DFT results

Crystal & Symmetry & Method & Remark & ΔE$_{f}$ [eV atom⁻¹] \\
\hline
SrTe$_{3}$ & P$\bar{4}$2$_{1}$m, No. 113 & DFT-LDA & doubtful: it includes the strain energy of another functional's geometry & -0.80 \\
C12H14N2O2Se4 & P21/c & DFT-LDA & doubtful: it includes the strain energy of another functional's geometry & -0.16 \\